Calculated properties

crystal & space group & case & functional & remark & substitution energy E_sub [eV] \\
\hline
Sc5Si3 & P63/mcm & Ta_{Sc} (8-fold site), 1 in 30 & optB88-vdW & doubtful: it includes the strain energy of another functional's geometry & 0.78 \\
4Hb-TaS2 & - & Au_{Ta} (site 1 of 2), 1 in 12 & N12 & doubtful: it includes the strain energy of another functional's geometry & 5.01 \\
LaBiAl2O6 & Imm2 & Si_{Bi}, 1 in 4 & r2SCAN+D3(BJ)-ATM & - & -0.14 \\
Ge3SeTe2 & P3m1 & P_{Se}, 1 in 4 & PET-OMAD-S (machine-learned potential) & - & 0.77 \\
Ti5Si4 & P41212 & Ga_{Si} (site 2 of 2), 1 in 16 & MACE-MPA-0 (machine-learned potential) & - & 0.78 \\
L12 CrPt3 & Pm-3m & Ga_{Pt}, 1 in 24 & DFT-r2SCAN & doubtful & -1.20 \\
Pb2Sn4S3Se3 & P2/m & In substituting for Sn (site 1 of 2), 1 in 8 & BEEF-vdW & doubtful: it includes the strain energy of another functional's geometry & 0.27 \\
MgCu2In & P63/mmc & Ni_{Cu}, 1 in 12 & DFT-PBEsol & - & -0.13 \\
Ge4S2SeTe & Cc & Sb substituting for Te, 1 in 4 & DFT-HSE06 & doubtful: it includes the strain energy of another functional's geometry & 1.12 \\
Na3MoCl6 & P-31c & vanadium on the molybdenum site, 1 in 4 & r2SCAN+rVV10 & doubtful: the run may have ended in a false, metastable or unconverged electronic or spin state & -1.46 \\
kutnahorite (CaMnC2O6) & - & Fe_{Mn}, 1 in 4 & DFT-HSE06 & doubtful: it includes the strain energy of another functional's geometry & 0.92 \\
L12 Ni3Ge & - & Ag_{Ge}, 1 in 8 & DFT-PBEsol & - & 2.66 \\
D024 TiPt3 & P63/mmc & Sr substituting for Ti (site 2 of 2), 1 in 12 & DFT-r2SCAN & - & 1.95 \\
triclinic CuWO4 & P-1 & Se_{W}, 1 in 4 & DFT-HSE06 & not the ground state & 7.37 \\
GaSF & - & Cd_{Ga} in a sheet, 1 in 12 & DFT-PBEsol & - & 2.96 \\
Mn11Si5 & Pm-3m & Al substituting for Si (site 1 of 3), 1 in 10 & DFT-r2SCAN & doubtful: the cells may be in different spin or electronic states, so their differences needn't come from the stated change & -2.00 \\